First-principles data

| Crystal | Symmetry | System | Method | Remark | Result |
|---|---|---|---|---|---|
| CsNdO2 | P63/mmc | carriers: electrons | a model fitted to full electron-phonon transport (PBEsol, on bands fitted to HSE06's) | - | best power factor with electrons, as a mean over directions, by a model fitted to full matrix elements 5.6 μW/(cm K²) |
| YTaRhIrSb2 | I212121 | (110) surface | r²SCAN | may be polar | surface energy 1.66 J/m² |
| orthorhombic NbTa$_2$B$_2$(111) slab | Cmmm | - | r²SCAN | - | work function 4.29 eV |
| tetragonal Ag$_2$SrSiSe$_4$ | I$\bar{4}$2m | - | r²SCAN | - | density 5.35 g/cm³; energy above competing phases 6 meV/atom; cohesive energy 3.66 eV/atom |